First-principles data

* CH3CHOH adsorbed on Ru(0001) already carrying 11.8 F adatoms per square nanometre, lateral cell area: 1.02 nm²: rev-vdW-DF2 (remark: includes a transfer of charge that depends on the cell, and is probably overstated) longest C-H bond length in the adsorbate 1.10 Å, d(C–C) in the adsorbate 1.46 Å, adsorbate C–O bond length 1.26 Å, adsorbate O–H bond length 1.06 Å